1. hexagonal TaSiC₂ (P6₃mc, No. 186): DFT (PBE) a-axis length 3.212 angstrom, c lattice constant 11.13 angstrom, calculated density 7.782 g/cm^3, average nearest-neighbor distance ⟨dNN⟩ 1.969 angstrom, shortest Si–X distance (X in the first shell) 1.937 angstrom, maximum first-shell Si–neighbour separation r_max 1.946 angstrom
2. cubic MnW (Pm3̄m, No. 221): DFT (PBEsol) (remark: not the ground state) heat of formation 0.11 eV per atom
3. trigonal ordered Ga₀.₅Al₀.₅N (P3m1, No. 156), P3m1 order with 33% unlike pairs: DFT (PBEsol) mean atomic volume 10.9 Å³ per atom
4. cubic Ta₃HfC₄ (Pm3̄m, No. 221), +3% biaxial strain in the (111) plane, other dimensions held: SevenNet-0 (machine-learned potential) lowest zone-center optical phonon frequency (negative if imaginary) -79.76 cm⁻¹
5. monoclinic SnSi₂O₆ (C2, No. 5), -0.8% biaxial strain in the (001) plane: DFT (PBE) (remark: doubtful) mh* (harmonic average over directions) 3.198 mₑ
6. tetragonal ordered In₀.₂₅Ga₀.₂₅Al₀.₅N (I4̄, No. 82), +1.2% uniaxial strain along [100]: DFT-LDA lowest zone-center optical phonon frequency (negative if imaginary) 179.5 cm⁻¹, ε∞ (isotropic average) 5.526, directionally averaged long-wavelength refractive index 2.351
7. tetragonal Cu₂CoTi (P4mm, No. 99): EAM (force field) (remark: doubtful: it relaxed to a cell whose proportions differ from the given one's by over 8%) mean atomic volume 13.2 Å³ per atom
8. face-centered cubic Nb: DFT (PBEsol) DOS near EF (about ±0.2 eV) 1.500 states/eV per atom, mean magnitude of the group velocity on the Fermi surface 5.015 10⁵ m/s